compound	symmetry	system	method	result
Hf$_{2}$Ge	I4/mcm	at 6 GPa	PBEsol	resistivity times mean free path, ρλ (along c) 10.57 10⁻¹⁶ Ω m²
Be	P63/mmc	-	AM05	resistivity times mean free path, ρλ (along c) 23.66 10⁻¹⁶ Ω m²
LaRhSi$_{3}$	I4mm	-	r²SCAN	resistivity times mean free path, ρλ (along c) 18.28 10⁻¹⁶ Ω m²
hcp Mg	P63/mmc	-	r²SCAN	resistivity times mean free path, ρλ (along c) 9.580 10⁻¹⁶ Ω m²
W$_{2}$Ge$_{3}$	I4/mmm	-	PBEsol	resistivity times mean free path, ρλ (along c) 17.35 10⁻¹⁶ Ω m²
LaCo$_{2}$B$_{2}$	I4/mmm	under uniaxial strain of +1% in the [001] direction	PBEsol	resistivity times mean free path, ρλ (along c) 11.02 10⁻¹⁶ Ω m²; energy relative to the unstrained cell 0.633 meV/atom; uniaxial stress, positive in tension 1.601 GPa
CsCl-type MgPd	Pm-3m	+2% biaxial strain in the (001) plane	PBEsol	resistivity times mean free path, ρλ (along c) 15.46 10⁻¹⁶ Ω m²; mean in-plane stress, positive in tension 0.147 GPa
WMoN	I-4m2	same cell size and shape as TiMoN	PBEsol	resistivity times mean free path, ρλ (along c) 10.45 10⁻¹⁶ Ω m²
rock-salt TiC	Fm-3m	-0.5% uniaxial strain along [111]	r²SCAN	resistivity times mean free path, ρλ (along c) 22.54 10⁻¹⁶ Ω m²; energy relative to the unstrained cell 0.345 meV/atom; uniaxial stress, positive in tension -2.217 GPa
Ta2NbCN2	P3m1	-	r²SCAN	resistivity times mean free path, ρλ (along c) 122.4 10⁻¹⁶ Ω m²
B2 CoAl	-	-	PBEsol	resistivity times mean free path, ρλ (along c) 17.27 10⁻¹⁶ Ω m²
Ti$_{2}$Ga	P6$_{3}$/mmc	(0001) in-plane biaxial strain of -3%	PBEsol	resistivity times mean free path, ρλ (along c) 7.927 10⁻¹⁶ Ω m²; energy relative to the unstrained cell 28.52 meV/atom; mean in-plane stress, positive in tension -10.64 GPa